First-principles data

[ωB97M-V//r2SCAN+rVV10] Mo(NtBu)2(NMe2)2 adsorbed on amorphous SiO2 with 2.1 OSiMe3 and 2.1 OH per nm², associative (non-dissociative) adsorption at 0.69 nm⁻² (remark: not checked against measurements; one small patch, and a learned potential made the glass; the surface is metastable, as it has a lower form): adsorption energy, negative when adsorption is favourable = -1.16 eV
[CCSD(T)-corrected RPA+rSE//r2SCAN+rVV10] PH3 adsorption on Si(100)-2×1 with a single Cl on each atom of every dimer, associative (non-dissociative) adsorption at 0.85 nm⁻² (remark: not checked against measurements): adsorption energy, negative when adsorption is favourable = -0.16 eV